First-principles data

Calculations on the Ca-In-Sn compound CaInSn2 (space group P4/mmm) with r²SCAN yield a formation energy per atom of -0.4 eV atom⁻¹.